Simulation summary

We ran r²SCAN on ScBiSbInO₆ (space group R3) (pressurized to 4 GPa) and found that its relative volume change is -7.286 %. When LaInO3 (space group P63/mmc) (at 4 GPa) is calculated with r²SCAN, the relative volume change is -2.637 %. We ran HSE on Rb2LiIrI6 (space group P-3m1) (at 2 GPa) and found that its relative volume change is -14.42 %. When Co₂Pt₈ZnCd (space group I4/mmm) (pressurized to 5 GPa) is calculated with r²SCAN, the relative volume change is -2.106 %. We ran r²SCAN on La₂Ge₂Se (space group R3̄m) (pressurized to 4 GPa) and found that its relative volume change is -5.271 %. When zircon-type scandium vanadate (pressurized to 2 GPa) is calculated with HSE, the relative volume change is -1.183 %. We ran r²SCAN on Al₂PSb (space group R3m) (pressurized to 4 GPa) and found that its relative volume change is -5.114 %. We ran r²SCAN on Sc₂InAl₂N₅ (space group R3̄m) (pressurized to 12 GPa) and found that its relative volume change is -4.681 %. When wurtzite AlP (space group P63mc) (at 3 GPa) is calculated with r²SCAN, the relative volume change is -3.051 %. When ZrGaAl₂ (space group I4/mmm) (pressurized to 10 GPa) is calculated with r²SCAN, the relative volume change is -7.448 %. We ran r²SCAN on Ga3NPSb (space group P3m1) (at 8 GPa) and found that its relative volume change is -8.140 %. We ran HSE on GaAlB₃N₅ (space group R3m) (pressurized to 20 GPa) and found that its relative volume change is -6.119 %.